Pd₃Se (space group Cmcm, orthorhombic) | PET-MAD-S 1.6 (machine-learned potential) | Voigt–Reuss–Hill shear modulus 31.97 GPa | VRH-averaged elastic modulus E 88.00 GPa | highest Γ-point phonon frequency of the simulation cell 245.3 cm^-1 | Hill-averaged Poisson ratio 0.376 | speed of sound (longitudinal, polycrystalline) 4.013 km s⁻¹ | speed of sound (shear waves, polycrystal) 1.787 km s⁻¹
HgGeSb₂ (space group I-42d, tetragonal) | DFT-r2SCAN | formation energy from the elements 0.07 eV per atom
CoIr₂PdSi₄ (space group Pm, monoclinic) | SevenNet-l3i5 (machine-learned potential) | volume per atom 14.0 A^3/atom
rocksalt VC | DFT-PBEsol | formation energy from the elements -0.54 eV per atom; vs experimental value: formation enthalpy = -101.7 kJ/mol, or -0.527 eV/atom (NaCl type, 298 K)